First-principles data

formula; space group; system; method; result
ordered Ta2Ge0.5Si0.5N; P-6m2, no. 187; on the lattice of V4GeSiN2; DFT-PBEsol; density of states N(E) averaged over approximately EF ± 0.2 eV 0.478 states/eV per atom
FeSi2; P4/mmm; -; DFT-PBEsol; "density of states N(E) averaged over approximately EF ± 0.2 eV 0.398 states/eV per atom; average vF 2.401 10⁵ m/s"
AuMoZr2; Fm-3m, no. 225; +3% biaxial strain in the (001) plane, other dimensions held; DFT-PBEsol; "density of states N(E) averaged over approximately EF ± 0.2 eV 0.822 states/eV per atom; average vF 3.881 10⁵ m/s; strain energy 34.03 meV/atom; average in-plane stress (tensile positive) 9.147 GPa"
ZnCu2CdBa; I-4m2, no. 119; on the lattice of BaCdAu2Zn; hybrid DFT (HSE06); density of states N(E) averaged over approximately EF ± 0.2 eV 0.397 states/eV per atom
CoMo2B2; Immm, no. 71; -0.5% biaxial strain in the (001) plane; DFT-PBEsol; "density of states N(E) averaged over approximately EF ± 0.2 eV 0.529 states/eV per atom; strain energy 1.071 meV/atom; average in-plane stress (tensile positive) -3.414 GPa"
CsCl-type LiPd; Pm-3m; +3% biaxial strain in the (111) plane; TPSS; "density of states N(E) averaged over approximately EF ± 0.2 eV 0.348 states/eV per atom; average vF 7.533 10⁵ m/s; strain energy 9.515 meV/atom; average in-plane stress (tensile positive) 4.512 GPa"
Cu2RhSc; P4/mmm, no. 123; -; MS-B86bl; "density of states N(E) averaged over approximately EF ± 0.2 eV 0.187 states/eV per atom; average vF 5.466 10⁵ m/s"
ordered TaSi1.5Ge0.5C2; R3m, no. 160; at 6 GPa; hybrid DFT (HSE06); density of states N(E) averaged over approximately EF ± 0.2 eV 0.172 states/eV per atom
C11b MoGe2; -; +1.5% shear strain between [001] and [100]; DFT (r2SCAN); "density of states N(E) averaged over approximately EF ± 0.2 eV 0.157 states/eV per atom; average vF 4.240 10⁵ m/s; strain energy 1.740 meV/atom; shear stress component 2.434 GPa"
In4NAs3; Pmm2, no. 25; -; DFT (r2SCAN); density of states N(E) averaged over approximately EF ± 0.2 eV 0.031 states/eV per atom
TaMo2TiSi4; Pmm2, no. 25; +1.5% uniaxial strain along [010]; MS1; "density of states N(E) averaged over approximately EF ± 0.2 eV 0.436 states/eV per atom; strain energy 2.688 meV/atom; σ_uniaxial (tensile > 0) 3.950 GPa"
Pt2Mo; Immm, no. 71; -; r²SCAN+rVV10; "density of states N(E) averaged over approximately EF ± 0.2 eV 0.601 states/eV per atom; average vF 5.399 10⁵ m/s"
Sn2RhIrMg4; P-6m2, no. 187; -; HISS; density of states N(E) averaged over approximately EF ± 0.2 eV 0.304 states/eV per atom
Fe3Cd2Si; R-3m, no. 166; -; rVV10+SOC; "density of states N(E) averaged over approximately EF ± 0.2 eV 0.794 states/eV per atom; maximum atom-resolved spin moment 2.051 μB; magnitude of the largest atomic orbital magnetic moment 0.066 μB"
AlIn2P2As; P-3m1, no. 164; -; MS0; density of states N(E) averaged over approximately EF ± 0.2 eV 0.397 states/eV per atom
PdPtHf4; P4/mmm, no. 123; +2.4% uniaxial strain along [001]; rev-vdW-DF2; "density of states N(E) averaged over approximately EF ± 0.2 eV 0.589 states/eV per atom; σ_uniaxial (tensile > 0) 1.882 GPa"